We ran TASK on r2SCAN+rVV10 geometries on an orthorhombic (Pca2_1) Hf0.5Zr0.5O2(001) ferroelectric capacitor with Ti-terminated TiN(111) electrodes at zero bias (8 cation planes thick, ordered alloy, rock-salt TiN strained to fit the film, abrupt single-domain model, polarization counted from cubic fluorite, with 1/2 O removed and 1/2 N added for each outermost cation at its top interface) (remark: not checked against measurements; such voltages were far off in lab checks, mostly with the wrong sign) and found that its internal bias voltage at zero displacement field (top minus bottom electron barrier height) is 0.20 V.